Computed values

Compound, Symmetry, Case, Method, Mean density of states in a window of roughly ±0.4 eV centred on EF [states/eV per atom]
NbWS3Te, Pm, "neutral Nb-on-W antisite (Nb_W), 36-atom supercell", r2SCAN-L, 0.500